Calculated properties

Task: estimate the DFT-LDA result for monoclinic HfO2 [P21/c] (-2.25% biaxial strain in the (001) plane, other dimensions held) (remark: doubtful).
Answer: directionally averaged hole effective mass (harmonic mean) 3.617 m0

Task: estimate the DFT (PBEsol) result for Hf2TaCoSi4 (hafnium tantalum cobalt silicide) [#25].
Answer: mean density of states in a window of roughly ±0.2 eV centred on E_F 0.519 states/eV per atom

Task: estimate the DFT (r2SCAN) result for Hg2SnSiAs4 [#42].
Answer: mean density of states in a window of roughly ±0.4 eV centred on E_F 0.129 states/eV per atom

Q: What does hybrid DFT (HSE06) give for SrAg2GeS2Se2 [#1] (-2% biaxial strain in the (010) plane)?
A: The mean atomic volume is 24.4 Å^3/atom.

Q: What does DFT (PBEsol) give for Cr3HfCN3 [#123]?
A: The mean density of states in a window of roughly ±0.2 eV centred on E_F is 0.628 states/eV per atom, the spin polarization ratio near the Fermi energy is 58.65 % and the largest on-site spin moment is 2.497 μ_B.

Q: What does PET-OMat-S (machine-learned potential) give for intermetallic RuAgCo2Al4 [#139]?
A: The C44 is 104.0 GPa, the Poisson's ratio (Hill) is 0.283, the longitudinal wave speed c_L in a polycrystal is 6.237 km s⁻¹, the v_t (polycrystal) is 3.433 km s⁻¹ and the Θ_D (elastic) is 482.4 K.

Task: estimate the DFT (PBEsol) result for tetragonal BaCu2S2 (+1.8% shear strain between [001] and [100]) (remark: without LO-TO splitting).
Answer: highest optical phonon frequency at Γ 301 1/cm

Q: What does DFT (PBEsol) give for Cs3RbBr4 [Im-3m]?
A: The lowest zone-center optical phonon frequency (negative if imaginary) is 32.57 1/cm, the ⟨ε_∞⟩ is 3.135, the static refractive index n(0) averaged over directions is 1.770 and the linear birefringence (e-ray index minus o-ray index) is 0.000.

Q: What does hybrid DFT (HSE06) give for Hf3ZrO8 [P-4m2] (on the lattice of Hf3TiO8)?
A: The calculated E_g (direct) is 6.187 eV.

Task: estimate the PBEsol+D3 result for CdHgZn3Se5 [Imm2] (+2% biaxial strain in the (001) plane).
Answer: m_e* 0.06 m0

Q: What does DFT (PBEsol) give for intermetallic Mg3CdHf4Co6 [#6]?
A: The mean atomic volume is 15.8 Å^3/atom.

Task: estimate the HSE06+D3 result for C4H4O2 [P21] (at 1.5 GPa).
Answer: calculated E_gap 4.90 eV

Q: What does DFT (PBEsol) give for NiRuF6 [P312] (-1% uniaxial strain along [1-100])?
A: The mean atomic volume is 11.4 Å^3/atom.

Task: estimate the rVV10 result for C32H34N2O2Se2 [#2].
Answer: bulk modulus 13 GPa

Q: What does PBE0 give for RbBaCl3 [P4/mbm]?
A: The calculated E_gap is 6.57 eV.

Q: What does hybrid DFT (HSE06) give for intermetallic LaCoSn6 [#123] (at 1 GPa)?
A: The mean atomic volume is 25.7 Å^3/atom.